Calculated properties

We ran PBEsol ΔSCF on r2SCAN geometries on Pt on Al's site in alpha-Al2O3 (space group R-3c) (charge +1, atom: O with 3 Al at 1.89 to 2.06 Å and 1 Pt at 2.00 Å, 2.0 Å from the defect) (remark: such values missed their lab check) and found that its O 1s core-level binding energy shift from the defect-free crystal is 0.95 eV.
We ran r2SCAN+rVV10 on SiMe3(OH) adsorbed on α-cristobalite SiO2(101) with 4.9 single silanols per nm² (molecular adsorbate, areal density 0.61 nm⁻²) and found that its surface preparation energy (distortion to the adsorption geometry) is 0.28 eV, its adsorbate distortion energy is 0.03 eV, its interaction energy (E<sub>int</sub>) of the distorted fragments, adsorbate and surface is -1.24 eV and its nonlocal correlation contribution to the adsorption energy (dispersion) is -0.22 eV.